{"compound": "Cu3Co4", "space_group": "R-3m", "method": "DFT-r2SCAN", "mean atomic volume [Å3/atom]": 11}
{"compound": "Ru3TiP2", "space_group": "Pmc21", "method": "DFT-r2SCAN", "mean atomic volume [Å3/atom]": 13}
{"compound": "Sc4Pt2AgZn", "space_group": "R-3m", "method": "SevenNet-0 (machine-learned potential)", "mean atomic volume [Å3/atom]": 19}
{"compound": "MgGe2O5", "space_group": "C2/c", "method": "DFT-HSE06", "mean atomic volume [Å3/atom]": 11}